Calculated properties

At the RPBE//rev-vdW-DF2 level, CH$_3$CHCHC(ads) → CH$_3$CCHC(ads) + H(ads) on the Rh(100) surface (remark: not checked against measurements) shows a reaction energy with each species adsorbed separately of 0.31 eV.